Computed values

- monoclinic C$_{15}$H$_{18}$ClNO [P2$_{1}$]: r²SCAN+rVV10 nearest neighbours (C–H) 1.08 Å, nearest neighbours (C–O) 1.23 Å, nearest neighbours (C–C) 1.34 Å, nearest neighbours (C–N) 1.36 Å, nearest neighbours (C–Cl) 1.79 Å
- orthorhombic ordered Ta$_{0.5}$Nb$_{0.5}$Mo$_{7}$ [Cmmm]: DFT (r2SCAN) nearest neighbours (Mo–Mo) 2.71 Å, nearest neighbours (Nb–Mo) 2.74 Å, nearest neighbours (Ta–Mo) 2.74 Å
- Sc3Zn3C [Fd-3m]: DFT (r2SCAN) nearest neighbours (Sc–C) 2.30 Å, nearest neighbours (Zn–Zn) 2.59 Å
- orthorhombic Ag$_{2}$CdF$_{4}$ [Cmmm]: DFT (r2SCAN) nearest neighbours (Cd–F) 2.22 Å, nearest neighbours (Ag–F) 2.47 Å
- rhombohedral BaCa$_{6}$O(PO$_{4}$)$_{4}$ [R$\bar{3}$m]: DFT (r2SCAN) nearest neighbours (P–O) 1.53 Å, nearest neighbours (Ca–O) 2.36 Å, nearest neighbours (Ba–O) 2.82 Å
- cubic Nb$_{11}$W$_{5}$ [Pm$\bar{3}$m]: DFT (r2SCAN) nearest neighbours (Nb–W) 2.80 Å, nearest neighbours (Nb–Nb) 2.82 Å
- monoclinic RbTl$_{2}$MoF$_{6}$ [P2$_{1}$/c]: r²SCAN+U nearest neighbours (Mo–F) 2.07 Å, nearest neighbours (Tl–F) 2.72 Å, nearest neighbours (Rb–F) 2.74 Å
- trigonal Rb$_{3}$MoCl$_{6}$ [P$\bar{3}$1c]: r²SCAN+U+rVV10 nearest neighbours (Mo–Cl) 2.49 Å, nearest neighbours (Rb–Cl) 3.20 Å
- monoclinic RhTh$_{4}$Te$_{2}$Se [P2/m]: r²SCAN+rVV10 nearest neighbours (Rh–Th) 2.83 Å, nearest neighbours (Th–Se) 2.96 Å, nearest neighbours (Th–Te) 3.17 Å
- rhombohedral Zr$_{3}$VFe$_{8}$ [R3m]: DFT (r2SCAN) nearest neighbours (Fe–Fe) 2.45 Å, nearest neighbours (Zr–Fe) 2.84 Å, nearest neighbours (V–Fe) 2.87 Å
- rhombohedral NaZrS$_{2}$ [R$\bar{3}$m]: DFT (r2SCAN) nearest neighbours (Zr–S) 2.62 Å, nearest neighbours (Na–S) 2.82 Å
- tetragonal Sc$_{4}$GaS$_{3}$ [I4/mmm]: DFT (r2SCAN) nearest neighbours (Sc–S) 2.64 Å, nearest neighbours (Sc–Ga) 2.65 Å
- tetragonal Mn$_{2}$TaAl [P4/mmm]: DFT (r2SCAN) nearest neighbours (Mn–Ta) 2.68 Å, nearest neighbours (Mn–Al) 2.69 Å
- monoclinic La$_{5}$BiTe$_{5}$ [C2/m]: r²SCAN+rVV10 nearest neighbours (La–Te) 3.19 Å, nearest neighbours (La–Bi) 3.24 Å
- cubic LiMgPtSn [F$\bar{4}$3m]: DFT (r2SCAN) nearest neighbours (Li–Mg) 2.79 Å, nearest neighbours (Li–Sn) 2.79 Å, nearest neighbours (Mg–Pt) 2.79 Å
- tetragonal La$_{6}$InSn [P4/mmm]: DFT (r2SCAN) nearest neighbours (La–La) 3.57 Å, nearest neighbours (La–Sn) 3.57 Å, nearest neighbours (La–In) 3.58 Å